Computed values

crystal & space group & theory & G [GPa] & E-modulus [GPa] \\
\hline
ScPdGe & P-62m & DFT (r2SCAN) & 59.9 & 156 \\
WRe2B6 & Cmcm & DFT (r2SCAN) & 280 & 660 \\
HfNiGe & Pnma & DFT-PBE & 85.9 & 218 \\
CaCuAs & P63/mmc & DFT (r2SCAN) & 50 & 121 \\
LaCuBi2 & P4/nmm & DFT (r2SCAN) & 24 & 65 \\
VMnOs4Ge2 & P4/mmm & DFT (r2SCAN) & 111 & 293 \\
KLaTiO4 & P4/nmm & DFT (r2SCAN) & 49 & 127 \\
Gd3W2B10 & P2/m & DFT (r2SCAN) & 174 & 406 \\
YBCS & Immm & DFT (r2SCAN) & 73 & 185 \\
GdPdP & P63/mmc & DFT (r2SCAN) & 49 & 130 \\
Hg3IBr5 & Cmc21 & r2SCAN+rVV10 & 6 & 15 \\
Sc2CI & P63/mmc & DFT (r2SCAN) & 60 & 145 \\